r²SCAN predicts that Ge_Zr–Si_Zr in baddeleyite (zirconia) (charge 0, atom: Ge with 5 O at 1.82 to 1.95 Å, part of the defect) has a Bader charge of Ge (ground state) of 2.45 e.
r2SCAN+rVV10 gives an adsorbed Cu monomer on ML 1T-ZrS2 (remark: may depend on the cell and k-mesh) a distance to the nearest S atom (at its lowest site) of 2.20 Å, a height above the clean surface's outermost atom (at its lowest site) of 0.47 Å, a Bader charge (at its lowest site) of 0.49 e and a magnitude of its Hirshfeld spin moment (at its lowest site) of 0.00 μB.
HSE gives the point defect Ga_P in zinc-blende gallium phosphide (F-43m) (charge -1, spin 1/2, about Cs symmetry, nucleus: Ga with 1 Ga at 2.35 Å and 3 P at 2.37 to 2.38 Å, 2.35 Å from the atom with the most spin) a net spin on the atom (in its Voronoi cell) of 0.005 electrons, a net s spin on the atom (in its PAW sphere) of -0.004 electrons, a net p spin on the atom (in its PAW sphere) of -0.003 electrons and a net d spin on the atom (in its PAW sphere) of 0.006 electrons.
HSE predicts that the point defect Ir_Y in trigonal yttrium oxyfluoride has a distance from the Ir atom to its nearest neighbour, O (charge +3) of 1.74 Å, a displacement of the Ir atom from the lattice site (charge +3) of 0.26 Å, a distance from the Ir atom to its nearest neighbour, O (charge +2) of 1.84 Å, a displacement of the Ir atom from the lattice site (charge +2) of 0.27 Å, a distance from the Ir atom to its nearest neighbour, O (charge 0) of 1.87 Å and a displacement of the Ir atom from the lattice site (charge 0) of 1.05 Å.
ωB97M-V/C-PCM//B3LYP-D4 gives HF2⁻-induced Ge–Ge cleavage of GeH2(GeH3)-GeH3 in water (cluster model for Ge) (no further explicit waters, etchant at 1 mol/L, direct path with no adduct) (remark: this method missed its lab check; with so few waters the separated reactants lie too high, so the etchant seems too reactive) a Gibbs energy of the reactant complex relative to the separated reactants (25 °C) of 26.6 kJ/mol, a Gibbs energy of the first transition state relative to the separated reactants (Ge-F forms and Ge-Ge breaks, 25 °C) of 130.2 kJ/mol, a Gibbs energy of the intermediate relative to the separated reactants (with the bond broken and a new group on the center, 25 °C) of 120.6 kJ/mol, a Gibbs energy of the second transition state relative to the separated reactants (H transfer, 25 °C) of 126.9 kJ/mol and a Gibbs energy of the product complex relative to the separated reactants (25 °C) of 29.7 kJ/mol.
r2SCAN+rVV10 predicts that the reaction O-La(iPrCp)2* + H2O + H2O → O-La(iPrCp)(OH)* + iPrCpH + H2O (co-reactant's ligand exchange; following O-H* + La(iPrCp)3 → O-La(iPrCp)2* + iPrCpH; the grafted La is bonded to two O and two OH of the surface) on α-cristobalite SiO2(101) at a hydroxyl coverage of 4.9 nm⁻² (one OH per silanol Si) (1.63 nm² cell) has a La-C distance at the transition state (a bond that the reaction breaks, longest of 5) of 4.34 Å and a lower bound on the transition state's imaginary frequency of 917 cm-1.
TASK on r2SCAN geometries gives Cd-substituted AlSb (F-43m, 1.56% Cd occupancy on the Al site, 2.7×10²⁰ cm⁻³) (periodic array of neutral dopants, at the undoped r2SCAN+rVV10 lattice, no spin-orbit coupling) (remark: not checked against measurements) a calculated band gap of the undoped host of 2.083 eV.
HSE06-D3(BJ)//r2SCAN+rVV10 gives the etch step (*Ge)(*GeH)GeF2 + HF(g) + HF(g) → (*Ge)GeF3 + *GeH2 + HF(g) (HF breaking the Ge-Ge chain bond, with a second HF as the proton's relay; once the site has reacted with 1 HF) on Ge(110), with one H on each top Ge atom (1.36 nm² cell) (remark: not checked against measurements) a co-adsorption energy of both molecules before reaction (negative if bound) of -0.77 eV, a reaction energy (from the separated reactants to the separated products) of 0.42 eV, a reaction energy (from the separated reactants to the separated products, at the best site found) of 0.19 eV and a reaction energy (from the separated reactants to the adsorbed products, before desorption) of 0.04 eV.